At the RPA@r2SCAN level, K2Rh2S3Se (Cm) shows an energy of mixing from KRhSe2 and KRhS2 in the P-3m1 structure of 2.894 meV/atom.